First-principles data

Crystal	Space group	System	Functional	Remark	Result
trigonal Ge₂BiInTe₅	P3m1, No. 156	lead incorporated on the indium sublattice (PbIn), 1 in 4	DFT-LDA	-	density of states within about 0.4 eV of the Fermi level 0.285 states/eV per atom
monoclinic Ni₃Sb₂As₂	P2₁/c, No. 14	cobalt incorporated on the nickel sublattice (CoNi) (8-fold site), 1 in 12	r²SCAN	-	density of states within about 0.4 eV of the Fermi level 0.484 states/eV per atom
cubic RhAuCuZn	F4̄3m, No. 216	-	HSE	doubtful: it includes the strain energy of another functional's geometry	formation energy -0.27 eV per atom
rhombohedral Mg₂SeTe(112̄0) surface	R3̄m, No. 166	8.0 Å film	HSE	-	computed smallest direct gap 1.944 eV
monoclinic SnHf₂MoS₈	C2/m, No. 12	-	SG4	-	density of states within about 0.4 eV of the Fermi level 0.392 states/eV per atom
tetragonal Sr₃Ta₂O₇	I4/mmm, No. 139	neutral boron interstitial (Bᵢ), 24-atom cell	r²SCAN	-	density of states within about 0.4 eV of the Fermi level 0.099 states/eV per atom
Cu5In	P-62m	(10-10) surface, 4.0 Å film	r2SCAN+D3(BJ)-ATM	-	computed band gap 0.00 eV
tetragonal RbCl₂	I4/mmm, No. 139	neutral rubidium monovacancy (VRb), 30-atom cell	GGA-PBEsol	-	net spin moment of the cell 1 μB; largest spin moment on one atom 0.125 μB
CaMg5Se6	C2/m	(010) surface, 11.7 Å film	N12	-	electron affinity 3.84 eV
hexagonal CaNi₂Ga(112̄0) surface	P6₃/mmc, No. 194	10.2 Å film	r²SCAN	-	work function 3.86 eV
IrSnSe4	C2/m	S substituting for Se (next to 1 Ir and 2 Sn), 1 in 24	HSE06+D3(BJ)	-	density of states within about 0.4 eV of the Fermi level 0.447 states/eV per atom
monoclinic In₄Al₃As₂Sb₅	Cm, No. 8	-	mBEEF	-	computed gap between filled and empty levels 0.000 eV
monoclinic CoVO₄(001) surface	C2/m, No. 12	5.9 Å film	GGA-PBEsol	doubtful	work function 5.87 eV
SrAuP	P-6m2	-	GGA-PBEsol	-	volume 22.6 Å³ per atom
Cd4Hg2S5Te	C222	neutral S-on-Hg antisite, 24-atom cell	r²SCAN	-	mean outward shift of the defect site's first shell of neighbours 0.048 Å; largest shift of a host atom 0.909 Å
tetragonal In₂SbTe	P4/mmm, No. 123	neutral indium monovacancy (VIn) (next to 4 Sb and 2 Te), 32-atom cell	GGA-PBEsol	-	density of states within about 0.4 eV of the Fermi level 0.399 states/eV per atom
IrZn8	I4/mmm	(100) surface, 4.1 Å film	GGA-PBEsol	-	work function 4.10 eV
tetragonal BaZn₂GeSi	I4mm, No. 107	neutral silicon on the zinc site (SiZn), 25-atom cell, from the pure elements	r2SCAN+SOC	-	formation energy 1.18 eV
orthorhombic YB₂C(010) surface	Pbam, No. 55	6.8 Å film	GGA-PBEsol	-	computed band gap 0.00 eV
cubic Hf₆Al₂N(111) surface	Fm3̄m, No. 225	20.1 Å film	r²SCAN	-	work function 4.27 eV
TiCoAl	I4mm	-	GGA-PBEsol	-	density of states within about 0.2 eV of the Fermi level 0.941 states/eV per atom; mean Fermi velocity 2.327 10⁵ m/s; shear modulus (Hill average) 75.50 GPa; Young's modulus (Hill average) 194.9 GPa; elastic constant C11 261.1 GPa; elastic constant C12 86.25 GPa
monoclinic CsPdBr₃(110) surface	C2/c, No. 15	19.0 Å film	N12	doubtful: it includes the strain energy of another functional's geometry	surface energy 0.05 J/m²
monoclinic Ti₃MoC₄(010) surface	C2/m, No. 12	7.6 Å film	HSE	-	density of states within about 0.2 eV of the Fermi level 0.248 states/eV per atom
tetragonal TaPt₈(001) surface	I4/mmm, No. 139	5.9 Å film	PET-OMat-S (machine-learned potential)	-	surface energy 2.17 J/m²
tetragonal SrLa₄Pt₄(100) surface	I4/m, No. 87	14.3 Å film	SevenNet-l3i5 (machine-learned potential)	-	surface energy 0.43 J/m²
ZrBrCl	-	sheet	HISS	-	computed widest gap near the Fermi level 1.653 eV; computed gap between filled and empty levels 1.653 eV
Ba2PtSi	R3m	(11-20) surface, 4.3 Å film	r²SCAN	doubtful	density of states within about 0.2 eV of the Fermi level 0.888 states/eV per atom
tetragonal Ca₂Ga₅Al₃	P4̄m2, No. 115	neutral gallium on the aluminum site (GaAl) (5-fold site), 30-atom cell, from the pure elements	GGA-PBEsol	-	formation energy -0.34 eV
orthorhombic Sc₅ZrRu₆(001) surface	Immm, No. 71	6.7 Å film	HISS	-	density of states within about 0.2 eV of the Fermi level 0.723 states/eV per atom
CuGe2P3	Imm2	-	GGA-PBEsol	without LO-TO splitting	highest zone-center phonon frequency 394 cm⁻¹
chalcopyrite CuBSe2	I-42d	Fe substituting for B, 1 in 10	HSE	-	computed gap between filled and empty levels 1.032 eV; net spin moment of the cell 5 μB; largest spin moment on one atom 3.761 μB
triclinic Ba₄Au₃	P1̄, No. 2	-	HISS	-	computed band gap 0.00 eV